r²SCAN+rVV10+SOC gives Ta2TiSi2C5 (P3m1) (-4.5% biaxial strain in the (11-20) plane) a DOS near EF (about ±0.2 eV) of 0.213 states/eV per atom.

GGA-PBEsol predicts that SrCa2Zn2Ga2 (R-3m) has a DOS near EF (about ±0.2 eV) of 0.400 states/eV per atom, an isotropic shear modulus μ (Hill approximation) of 26.14 GPa, a Young's modulus (Voigt–Reuss–Hill average) of 62.70 GPa, a C11 of 93.22 GPa, a C12 of 20.82 GPa and a C13 of 22.11 GPa.

vdW-DF gives MgTiPdIn (P4mm) (on the lattice of MgTiCuIn) a DOS near EF (about ±0.2 eV) of 0.927 states/eV per atom and an average band velocity magnitude at EF of 2.794 10⁵ m/s.

GGA-PBEsol predicts that Ta2WCo (Fm-3m) (on the lattice of Ta2WRu) has a DOS near EF (about ±0.2 eV) of 0.677 states/eV per atom, an average band velocity magnitude at EF of 3.545 10⁵ m/s, a spin polarization P close to the Fermi level of 41.32 % and a max. atomic spin moment ms of 1.034 μB.

HISS gives ScCu2Zn (Fm-3m) (on the lattice of ScAu2Zn) a DOS near EF (about ±0.2 eV) of 0.512 states/eV per atom and an average band velocity magnitude at EF of 6.363 10⁵ m/s.

WC gives Zr2Ag3Ge (Pmm2) a DOS near EF (about ±0.2 eV) of 0.397 states/eV per atom.

MS2 gives Mo3Rh (Fm-3m) a DOS near EF (about ±0.2 eV) of 1.869 states/eV per atom and an average band velocity magnitude at EF of 2.545 10⁵ m/s.

BEEF-vdW gives Ag3IrAu2 (P4/mmm) a DOS near EF (about ±0.2 eV) of 0.708 states/eV per atom.